DFT results

BLYP predicts that FeAl (Pm-3m) has a total magnetic moment per atom of 0.34 μB per atom.
HSE06@PBE gives the (10-10) surface of Mg2SnZn3S3Se3 (P31m) (18.1 Å film) a calculated energy band gap of 1.93 eV.